Crystal	Space group	System	Theory	Remark	Result
BaPtAl2	R3m	-	rev-vdW-DF2	-	average DOS within approximately ±0.4 eV of the Fermi level 0.657 states/eV per atom
triclinic AuBrGaI$_3$	P1	two-dimensional structure, 1 layer	HSE06+D3(BJ)	-	computed electronic band gap 3.36 eV
orthorhombic Ag$_2$BiNa$_4$Sb	Amm2	V$_{Ag}^{×}$ defect, 32-atom cell, from the pure elements	LDA	doubtful: it includes the strain energy of another functional's geometry	E$_f$ 0.88 eV
orthorhombic tungsten telluride (WTe$_2$)	Pmn2$_1$	two-dimensional structure, 1 layer	r2SCAN+rVV10	-	cleavage energy 0.34 J/m²
orthorhombic La-Ir-Au compound La$_3$IrAu	Cmcm	-	HSE06	-	average DOS within approximately ±0.2 eV of the Fermi level 0.641 states/eV per atom
tetragonal Ba-Pt-Cd compound BaPt$_2$Cd$_4$	P4$_2$/mnm	Zn$_{Cd}$ defect, 1 in 16	r2SCAN+D3(BJ)	-	substitutional energy 0.02 eV
monoclinic La-Cu-Al-Ga compound La$_2$Cu$_2$Al$_3$Ga$_3$	C2	-	r2SCAN	-	formation enthalpy -0.60 eV/atom
tetragonal La$_4$PSe$_3$	I4/mmm	-	HSE06	-	formation enthalpy -2.15 eV/atom